{"compound": "freestanding (110) film of cubic-phase CeO2 (fluorite, space group Fm-3m) with a thickness of 8 cation layers", "system": "adsorbate density 2 NH3/42 Å² on each face", "method": "r2SCAN+rVV10", "remark": "not checked against measurements", "longitudinal surface stress along the 5.43 Å edge of the surface cell (negative if compressive) [N/m]": -0.32, "surface stress perpendicular to the 5.43 Å cell edge (tensile positive) [N/m]": 2.37, "absolute value of the shear surface stress τxy with x parallel to the 5.43 Å lattice vector [N/m]": 0.00}